DFT results

Within r²SCAN+rVV10, the reaction Ti(NMe2)4 → Ti(NMe2)3* + NMe2* (Ti(NMe2)4 = tetrakis(dimethylamido)titanium) on clean molybdenum (110) surface (1.12 nm² cell) is found to have a dTS(Ti–N) of the bond cleaved in the reaction of 2.62 Å and a lower bound on the magnitude of the imaginary vibrational frequency at the transition state of 67 cm⁻¹.
The reaction Ti(NMe2)4 → Ti(NMe2)3* + NMe2* (dissociative adsorption) on pristine W(110) surface (1.13 nm² cell) was studied in r²SCAN+rVV10, where its TS bond length of the Ti–N bond that is cleaved equals 2.44 Å and its lower bound on the imaginary vibrational wavenumber of the transition state equals 123 cm⁻¹.
Within r²SCAN+rVV10, the reaction Ti(NMe2)4 → Ti(NMe2)3* + NMe2* (dissociative adsorption) on bare Ru(0001) (1.01 nm² cell) is found to have a TS bond length of the Ti–N bond that is cleaved of 2.51 Å and a lower bound on the imaginary vibrational wavenumber of the transition state of 210 cm⁻¹.